First-principles data

Calculations on W<sub>4</sub>Mo<sub>3</sub> in Fmmm (-0.5% biaxial strain in the (001) plane) with PET-OMat-S (machine-learned potential) yield an average volume per atom of 16 Å³ per atom.
Calculations on HfTiZr<sub>2</sub>O<sub>8</sub> in I-42m (+1.5% uniaxial strain along [001]) with DFT (PBE) yield an average volume per atom of 11 Å³ per atom.